First-principles data

Compound, Symmetry, Case, Method, Result
Zr2FeSi2, C2/m, "neutral C in an interstitial position, 30-atom host supercell", r2SCAN+rVV10, density of states within about 0.4 eV of the Fermi energy 0.529 states/eV per atom
TaMoAs2, P-3m1, "Nb at the Mo position, 1-in-9 replacement", GGA-PBEsol, density of states within about 0.4 eV of the Fermi energy 0.419 states/eV per atom
MnFeBr4, R-3m, -, LDA, density of states within about 0.4 eV of the Fermi energy 0.593 states/eV per atom; spin polarization P close to the Fermi level -87.08 %; maximum spin magnetic moment on a single atom 4.340 Bohr magnetons
Mn9SiGe2, P-3m1, -, vdW-DF-C09, density of states within about 0.4 eV of the Fermi energy 1.327 states/eV per atom; spin polarization P close to the Fermi level -4.68 %; maximum spin magnetic moment on a single atom 2.302 Bohr magnetons
Au8Cu3, C2/m, -, HSE06, density of states within about 0.4 eV of the Fermi energy 0.239 states/eV per atom
6R-TaS2, -, -, LDA+SOC, density of states within about 0.4 eV of the Fermi energy 0.518 states/eV per atom
Y2Nb2C3, P-1, "neutral N in an interstitial position, 35-atom host supercell", r2SCAN+D3(BJ), density of states within about 0.4 eV of the Fermi energy 0.384 states/eV per atom
TiTaNb2Co8, P-4m2, "W substituting for Nb, 1 in 4", MS0, density of states within about 0.4 eV of the Fermi energy 0.870 states/eV per atom; spin polarization P close to the Fermi level 29.58 %; maximum spin magnetic moment on a single atom 1.267 Bohr magnetons